| Compound | Symmetry | System | Theory | Remark | Result |
|---|---|---|---|---|---|
| amorphous multicomponent oxide with In, Ga and Zn cations in a mole ratio of 2:2:1 | - | O atom (bonded to 1 In, 1 Ga and 2 Zn at 1.96 to 2.26 Å), non-defective cell, melt-quench realization 4 | r2SCAN | such values missed their lab check; a learned potential made the glass | C_Q(¹⁷O) 1.45 MHz; η (EFG) 0.79 |
| gaseous AuMe(PH3) | - | name: methyl(phosphine)gold | ωB97X-D3(BJ) | - | ZPVE 1.730 eV |
| aqueous conversion of [In(C6H4O2)(H2O)4]⁺ (octahedral, singlet, ligand bound by 2 phenolic O) to [In(C6H5O2)(OH)(H2O)3]⁺ (octahedral, singlet, ligand bound by 1 phenolic O and 1 phenolic OH, protonated at coordinated phenolic O) | - | balanced by liquid water; ligand, in any protonation state: catecholate | r²SCAN-D4/SMD//B3LYP-D4 with no outer waters | not checked against measurements | ΔG° at 25 °C 25.6 kJ mol⁻¹ |
| amorphous SiO₂ film surface with an areal OH density of 4.1/nm² | - | reaction O-H* + MoO2Cl2 → O-MoO2Cl* + HCl at a full inhibitor layer of acetic acid (bound by AcOH + OH* → C2H3O2* + H2O; 3.4 per nm²), 1.45 nm² of surface per supercell | ωB97M-V//r²SCAN+rVV10 | not checked against measurements; one patch of a glass that a learned potential made; the slab has a lower form | transition-state energy relative to the separated reactants 0.60 eV; activation barrier relative to the adsorbed state 1.41 eV; ΔE, separated reactants → adsorbed products -0.09 eV; reaction energy to the fully separated products, referenced to the separated reactants 0.26 eV |
| gaseous Mo(NtBu)(OH)2 | - | name: (tert-butylimido)dihydroxomolybdenum | r²SCAN-D4//ωB97X-D3(BJ) | not checked against measurements; a ground state's spin is unsure | IE_v 6.54 eV; IE_ad 6.43 eV; electron affinity at the fixed neutral geometry 0.16 eV; adiabatic electron affinity 0.92 eV |
| zirconium-doped HfO₂ in the polar Pca2_1 phase, Zr on 75% of cation sites | - | fully relaxed, single Zr₂₄Hf₈O₆₄ SQS | r²SCAN+rVV10 | not checked against measurements | average ion-clamped dielectric constant ε_∞ 4.98 |
| interstitial O in amorphous In-Ga-Zn oxide (In:Ga:Zn = 1:2:1) | - | at a site where it rests at charge 0 as a peroxide ion, with O bonded to Ga at 1.87 Å, Zn at 2.22 Å, and O bonded to Zn at 1.96 Å, In at 2.15 Å | HSE06 | a learned potential made the glass; not checked against measurements, and a related check on crystals missed; one site in one model | transition level ε(−2/0) measured from the VBM 1.79 eV |
| TiAl (titanium monoaluminide) | No. 123 | boron trapped by the titanium vacancy, B coordinated by 4 Ti and 8 Al, vacancy formation energy included, B from B₂H₆ releasing H₂, removed Ti referenced to elemental Ti | RPBE on rescaled r²SCAN geometries | not checked against measurements; run without spin, though r2SCAN would give the crystal moments | heat of solution without zero-point correction 1.88 eV |
| heavily doped Ge (Fd-3m) with Pb substituting for 1.56% of the host atoms (6.8×10²⁰ cm⁻³) | - | periodic neutral impurities, r2SCAN lattice of the undoped host, spin-orbit coupling neglected, conduction band minimum taken at the L point | HSE06 on r²SCAN geometries | not checked against measurements; the band edge that is followed isn't the host's outermost in this method | computed undoped band-gap energy E_g0 0.734 eV |
| fluorinated hexagonal La2O3(0001), with 15.0 F per nm² | - | band of the La-F stretch of F bonded to three La (one mode per cell), computational cell 1.2 nm² in area | r²SCAN+rVV10 | such values missed their lab check in r2SCAN+rVV10; one of several forms of this termination; less sure, as it couples to atoms that were held | wave number (harmonic) 358 cm^-1 |
| InMe3 adsorbed on fluorinated rutile TiO2(110), with 5.2 terminal F and 5.2 bridging F per nm² | - | coverage 0.87 per nm², intact | r²SCAN+rVV10 | partly dissociated, with a bond stretched by over 18%; the gap nearly closes, so it's sensitive to the cell and method; the surface is metastable, as it has a lower form; at best metastable, as a reacted form is lower in r2SCAN+rVV10 | shortest bond from adsorbate In to surface F 2.22 angstrom; largest change in d(In–C) from the free to the adsorbed molecule 0.567 angstrom; largest change in d(C–H) from the free to the adsorbed molecule -0.011 angstrom |
| Li1 Tl1 | No. 221 | relaxed using the r2SCAN functional | r²SCAN + Boltzmann transport with a constant mean free path | not checked against measurements | orbital MR (B ⊥ I, Bλ = 100 T nm, three-axis average) 0.96 %; orbital MR (B ⊥ I, Bλ = 1000 T nm, three-axis average) 28 %; longitudinal orbital magnetoresistance Δρ/ρ at Bℓ = 100 T nm, averaged over three axes 0.57 %; longitudinal orbital magnetoresistance Δρ/ρ at Bℓ = 1000 T nm, averaged over three axes 16 % |
| gas-phase reaction HfCp2Me2 + H2O → HfCpMe2(OH) + CpH | - | - | PBE0-D3(BJ) | not checked against measurements; the barrier from the reactants' complex may be much higher | H_TS − ΣH(separated reactants) at 298 K, one step 81.6 kJ mol⁻¹; activation entropy at 298 K and 1 bar for a single step, relative to separated reactants -142 J/(mol K) |
| Cl_O defect in melt-quenched amorphous InGaZnO₄ (quench rate: 3 K/ps) | - | O site, original bond lengths 1.87 Å (Ga), 2.06 Å (Zn), 2.12 Å (In) | HSE06 (relaxed in HSE06) | a learned potential made the glass; not checked against measurements; one site in one model | transition level ε(−1/+1) measured down from the CBM -0.73 eV |
| gas-phase dissociative ionization e⁻ + GaMe(NH2)2 → GaMe(NH2) + NH2⁺ + 2 e⁻ | - | - | B2GP-PLYP-D3(BJ)//ωB97X-D3(BJ) | not checked against measurements | E_th (thermochemical, 0 K) 14.95 eV |
| NH adsorbed on Ru(0001)-(2×2)-O with 0.25 ML O in hcp hollows | - | not dissociated, surface concentration 0.99E14 cm-2 | r²SCAN+rVV10 | - | shortest bond from adsorbate N to surface Ru 1.99 angstrom; largest change in d(N–H) from the free to the adsorbed molecule -0.022 angstrom |
| an isolated pair of neutral K and Zr atoms | - | lowest electronic state found, spin-unrestricted | scalar-relativistic MP2 | unlike r2SCAN's | excess of α over β electrons at an interatomic distance of 0.8 Å 1; excess of α over β electrons at an interatomic distance of 0.9 Å 1; excess of α over β electrons at an interatomic distance of 1 Å 1; excess of α over β electrons at an interatomic distance of 1.2 Å 3 |
| wurtzite gallium mononitride | No. 186 | As on the Ga site (As_{Ga}), lowest-energy configuration for each charge state | r2SCAN | not checked against measurements | transition level ε(0/+2) measured from the VBM 2.09 eV; pressure dependence of the (+2/0) level above E_V, d(E_T − E_V)/dP 16 meV/GPa; pressure coefficient of the (+2/0) transition level relative to the conduction band, as depth below the CBM 20 meV/GPa |
| electron-impact fragmentation of Ir(CO)(PF₃) gas into the anion Ir(PF₃)⁻ and the cation CO⁺ | - | - | r²SCAN-D4//ωB97X-D3(BJ) | not checked against measurements; includes a large, rough spin-orbit shift; a ground state's spin is unsure | E_th (thermochemical, 0 K) 14.85 eV |
| α-AlF₃(011̄2) with one extra AlF₃ formula unit | - | ligand transfer F* + SiCl4 → Cl* + SiFCl3, which hands Cl to the added Al atom (originally bonded to 5 F; already with 1 Cl in place of as many F), periodic surface cell, 1.92 nm² in area | transition-state theory on r²SCAN+rVV10 | this method missed its lab check on barriers; a lower path may exist; the barrier may be largely the molecule's release from another site | log10 of the pseudo-first-order rate constant in s⁻¹ per free site, from the gas at 1 Torr and 150 °C -6.3; log10 of the pseudo-first-order rate constant in s⁻¹ per free site, from the gas at 1 Torr and 250 °C -4.8; log10 of the pseudo-first-order rate constant in s⁻¹ per free site, from the gas at 1 Torr and 350 °C -3.7; log10 k (k in s⁻¹) at 150 °C, starting from the adsorbed state -1.9; log10 k (k in s⁻¹) at 250 °C, starting from the adsorbed state 0.9; log10 k (k in s⁻¹) at 350 °C, starting from the adsorbed state 2.8 |
| clean NiAl(110) slab | - | C atom (in CO; bonded to O, and to Ni of the surface) of reacted COS (split into CO (on Ni) and S (on Al and Ni)), adsorbed at a surface density of 1.08 × 10¹⁴ per cm² | PBEsol ΔSCF on r²SCAN+rVV10 geometries | not checked against measurements; other products may be lower | ΔBE(C 1s) vs. C bonded to O and S in COS(g), bare-surface work function added -4.20 eV |
| Cu (copper) | No. 225 | freestanding NW (wire axis ∥ [110], D = 0.63 nm), periodic cell of 7 atoms, current parallel to the wire, at 300 K | PBEsol on rescaled r²SCAN geometries | not checked against measurements | Sharvin conductance at a Fermi-level offset of -0.2 eV 5.00 G₀; Sharvin conductance at a Fermi-level offset of -0.1 eV 5.65 G₀; Sharvin conductance at a Fermi-level offset of +0.1 eV 6.00 G₀; Sharvin conductance at a Fermi-level offset of +0.2 eV 5.96 G₀ |
| WN | Pm-3m | Ag on N's site | PBEsol on r²SCAN geometries | not checked against measurements | Ag impurity formation energy, referenced to bulk Ag and N₂ 5.32 eV |
| gaseous GaCl | - | name: gallium monochloride | ωB97X-D3(BJ) | - | Ga–Cl interatomic distance 2.207 angstrom |
| gas-phase reaction MoOF4 + HOSiH2OSiH2OH → Mo(OSiH2OSiH2OH)(OH)F4 | - | second reactant: a molecular model of a pair of neighbouring silanols; surface modeled: silica | ωB97X-D3(BJ) (ωB97X-V for some structures) | - | activation entropy at 298 K and 1 bar relative to the separated reactants on the singlet surface -182.9 J/(mol K); ZPE(TS) − ΣZPE(isolated reactants) for the singlet path -5.0 kJ mol⁻¹ |
| an isolated pair of neutral Sc and Cu atoms | - | lowest electronic state found, positive if the Cu end is positive | scalar-relativistic r²SCAN | - | net electric dipole at a pair distance of 1.8 Å -1.87 D; net electric dipole at a pair distance of 2 Å -1.05 D; net electric dipole at a pair distance of 2.2 Å -1.36 D |
| amorphous Al₂O₃ film surface with an areal OH density of 7.2/nm² | - | reaction O-H* + GaMe3 → O-GaMe2* + CH4 (GaMe3 = trimethylgallium), 1.11 nm² of surface per supercell | HSE06-D3(BJ)//r²SCAN+rVV10 | r2SCAN+rVV10 missed its lab check on barriers; one patch of a glass that a learned potential made; the slab has a lower form | transition-state energy relative to the separated reactants -0.79 eV |
| HfO2/nitrided SiO2 on Si(001) | - | Si atom (bonded to 2 O at 1.61 to 1.63 Å and 2 Si at 2.33 to 2.34 Å; 0.5 Å into the Si from the Si/SiO2 interface at the channel's upper face) in a stack | r²SCAN ΔSCF on HSE06 geometries | atoms' shifts narrowly missed their lab check; one small model of the interface; the frozen core made Si's shifts 12% too large in test molecules | Si 2p BE shift (reference: mean Si⁰ peak position inside the Si layer) 1.65 eV |
| the reaction SiH2Cl* → SiHCl* + H* on Co/Si-terminated CoSi(100) | - | - | r²SCAN+rVV10//rev-vdW-DF2 | not checked against measurements; the slab's lower magnetic state isn't used | ΔE_rxn (species adsorbed separately) 0.28 eV |
| Al₃Sc (scandium trialuminide) | No. 221 | (111) superlattice intrinsic stacking fault, offset by 1/3[1̄1̄2], ε_⊥ = −3% (compressive), with the work term at fixed normal stress | PBEsol on r²SCAN geometries | the same calculation in r2SCAN missed its lab check | fault energy per unit area 187 mJ/m² |
| C₂H₆ adsorbed on fluorinated β-Ga₂O₃(010) with 2.9 terminal and 8.7 bridging F per nm² | - | not dissociated, surface concentration 0.73E14 cm-2 | r²SCAN+rVV10 | the surface is metastable, as it has a lower form | deformation energy of the surface 0.06 eV; energy cost of distorting the adsorbate from its free geometry to its adsorbed geometry 0.02 eV; interaction energy of adsorbate and substrate frozen in their adsorbed geometries -0.50 eV; adsorption energy contribution from nonlocal vdW correlation -0.23 eV |
| aqueous cleavage of the B-O bond of [B(OH)F2-OSiH3]⁻ (a cluster model of borosilicate glass) by F⁻ | - | dissociative mechanism, 3 additional explicit waters, etchant concentration 1 mol/L | DLPNO-CCSD(T)/CBS//B3LYP-D4 plus ωB97M-V/SMD solvation | this method missed its lab check; continuum solvation is poor at so high a charge | reactant-complex free energy at 25 °C, referenced to the free reactants 44.4 kJ mol⁻¹; free energy of the bond-cleaved intermediate (no replacement group bound) with respect to the isolated reactants at 25 °C 133.8 kJ mol⁻¹; G_rel of the product complex (25 °C, reference: infinitely separated reactants) 43.6 kJ mol⁻¹ |